Simulation summary

Compound & System & Theory & Remark & Lower-bound estimate of the decadic logarithm of the uptake-rate ratio of TiN(100) to SiO2 at 150 °C & Upper bound on log10(r_TiN(100)/r_SiO2) at 150 °C \\
\hline
bare TiN(100) surface versus an amorphous SiO2 surface with 4.1 OH per nm² & initial uptake of bis(cyclopentadienyl)ruthenium after the inhibitor acetic acid (100 Pa; a full layer wherever it stays), precursor at 10 Pa & transition-state theory on rev-vdW-DF2//r2SCAN+rVV10 (no better than guessing on published processes) & this method missed its lab check on sticking probabilities; first steps on ideal surfaces, not a film's selectivity; one patch of a glass that a learned potential made; the limits are for a further step that takes 1 s or no time; the slab has a lower form; this approach missed its lab check on selectivity; uptake on SiO2 may be too high; uptake on TiN(100) may be too low & -8.3 & -3.9 \\